DFT results

- monoclinic Ru2GeSi(100) slab in No. 4, 14.4 Å thick film: DFT (PBE) surface energy 1.8 J/m²
- monoclinic Hf4AgCu(100) slab in No. 12, 17.0 Å thick film: DFT-LDA (remark: doubtful: it includes the strain energy of another functional's geometry) surface energy 3.2 J/m²
- rock-salt cadmium(II) oxide(110) slab, 11.8 Å thick film: DFT (PBE) surface energy 1.2 J/m² [expt.: CdO (Fm-3m): mean surface energy 0.5 J/m² (rough surface enthalpy from heat of dissolution of powder, heat of solution calorimetry)]
- AlTaO4 in C2/m, (001) surface, 18.6 Å film: WC (remark: doubtful: it includes the strain energy of another functional's geometry) surface energy 0.9 J/m²
- orthorhombic titanium monosilicide (TiSi) in No. 65, (010) surface, 16.5 Å thick film: PW91 (remark: doubtful: it includes the strain energy of another functional's geometry) surface energy 1.1 J/m²
- tetragonal Li2ClF(110) slab in No. 123, 9.5 Å thick film: DFT (PBE) (remark: doubtful: the cells may differ in a second way, such as a distortion that only some of them made, so their differences needn't come from the stated change) surface energy -0.2 J/m²
- orthorhombic TiMoN(110) slab in No. 74, 4.5 Å thick film: DFT (PBEsol) surface energy 2.9 J/m²
- B20 MnSi in P213, (001) surface, 9.0 Å film: DFT (PBEsol) (remark: doubtful: it includes the strain energy of another functional's geometry) surface energy 2.5 J/m²
- GaAlPAs in P3m1, (11-20) surface, 5.9 Å film: r2SCAN meta-GGA surface energy 0.8 J/m²
- Mo3Ag2 in C2/m, (100) surface, 13.6 Å film: DFT (PBEsol) surface energy 2.8 J/m²
- orthorhombic TiW(010) slab in No. 65, 11.3 Å thick film: r2SCAN+rVV10 (remark: doubtful: it includes the strain energy of another functional's geometry) surface energy 2.9 J/m²
- orthorhombic Ag2NiSn(100) slab in No. 31, 9.1 Å thick film: r2SCAN meta-GGA (remark: doubtful: it includes the strain energy of another functional's geometry) surface energy 0.8 J/m²
- hexagonal hafnium monocarbide (HfC) in No. 186, (10-10) surface, 9.8 Å thick film: PET-OMAD-S (machine-learned potential) surface energy 2.0 J/m² [expt.: HfC (phase not stated): mean surface energy 1.825 J/m² (1773 K, multiphase equilibrium)]
- tetragonal BaCu2As2(101) slab in No. 139, 7.9 Å thick film: optB88-vdW (remark: doubtful: it includes the strain energy of another functional's geometry) surface energy 0.7 J/m²
- tetragonal scandium orthophosphate (ScPO4) in No. 82, (100) surface, 8.6 Å thick film: DFT (PBE) surface energy 0.8 J/m²
- cubic MoTi(110) slab in No. 221, 11.1 Å thick film: DFT (PBEsol) surface energy 2.3 J/m²
- NiSi2 in Fm-3m, (111) surface, 18.7 Å film: DFT-LDA (remark: doubtful: it includes the strain energy of another functional's geometry) surface energy 1.3 J/m²
- NiMoP2 in P63/mmc, (11-20) surface, 8.3 Å film: r2SCAN meta-GGA (remark: doubtful: it includes the strain energy of another functional's geometry) surface energy 2.1 J/m²
- M'-yttrium tantalate(010) slab in No. 13, 16.3 Å thick film: DFT (PBE) (remark: doubtful: it includes the strain energy of another functional's geometry) surface energy 0.5 J/m²
- trigonal Pb3SSeTe(11-20) slab in No. 156, 4.3 Å thick film: PW91 (remark: doubtful: it includes the strain energy of another functional's geometry) surface energy 0.2 J/m²
- wurtzite cadmium telluride(10-10) slab, 8.1 Å thick film: DFT (PBE) surface energy 0.2 J/m²
- LiCuH2 in I-42d, (110) surface, 9.0 Å film: DFT (PBE) surface energy 0.6 J/m²
- Hg3SSeTe in P3m1, (11-20) surface, 6.7 Å film: SevenNet-l3i5 (machine-learned potential) surface energy 0.1 J/m²
- trigonal cadmium tin phosphide (CdSnP2) in No. 156, (11-20) surface, 6.2 Å thick film: PET-OMAD-S (machine-learned potential) surface energy 0.6 J/m²
- orthorhombic TiIrSi2(010) slab in No. 26, 4.7 Å thick film: DFT (PBE) surface energy 1.4 J/m²
- monoclinic CsInTe3(010) slab in No. 14, 19.9 Å thick film: DFT (PBE) (remark: doubtful: it includes the strain energy of another functional's geometry) surface energy 0.1 J/m²
- CuPt-ordered InAlP2 in R3m, (11-20) surface, 6.0 Å film: PBE+D3(BJ) (remark: doubtful: it includes the strain energy of another functional's geometry) surface energy 1.0 J/m²
- O3-potassium chromium disulfide(11-20) slab, 5.4 Å thick film: DFT (PBEsol) surface energy 0.6 J/m²
- hexagonal ReB2 in P63/mmc, (10-10) surface, 10.1 Å film: PET-OMat-S (machine-learned potential) surface energy 3.1 J/m²
- tetragonal diiron boride (Fe2B) in No. 140, (101) surface, 4.8 Å thick film: DFT-LDA (remark: doubtful: it includes the strain energy of another functional's geometry) surface energy 3.4 J/m²
- cubic ReSTe(001) slab in No. 216, 15.0 Å thick film: PET-OMAD-S+D3(BJ) (machine-learned potential) surface energy 1.0 J/m²
- NiFe in R-3m, (10-10) surface, 3.6 Å film: EAM (force field) surface energy 1.8 J/m²